We ran PBEsol on Pb4ZnS3Se2 (I4mm) (remark: without LO-TO splitting) and found that its top optical phonon is 242 cm-1.
When FePtPdNi5 (P4/mmm) is calculated with EAM (force field) (remark: without LO-TO splitting), the top optical phonon is 294 cm-1.